{"formula": "InGaZnO4 in a low-density amorphous state at 5.24 g/cm³", "case": "O atom (bonded to 2 In and 1 Ga; 3.76 Å from the defect) at an O vacancy holding one H (charge -1; as H on metal; the missing O was bonded to 2 In and 1 Zn; nearest metals In at 1.6 Å, In at 1.8 Å, Zn at 2.2 Å, Zn at 2.6 Å and In at 3.4 Å)", "xc": "DFT (r2SCAN)", "remark": "not checked against measurements; a learned potential made the glass; metals trap two of the electrons, and in HSE06 such forms are almost never as stable as charge +1; without the cell's charged background, about 0.2 eV higher per unit of positive charge; with the core hole its sign may differ", "initial-state contribution to the O 1s binding energy shift from the average over O atoms in the defect-free film [eV]": 0.25, "initial-state contribution to the O 1s binding energy shift, referenced to the same atom with no defect present [eV]": -0.05}